We ran r²SCAN on BaTiS3 (space group Cc, No. 9) and found that its closest Ti–S contact distance is 2.24 Å and its closest Ba–S contact distance is 3.24 Å. We ran r²SCAN on Fe3SnGe (space group R-3m, No. 166) and found that its theoretical energy gap is 0.00 eV.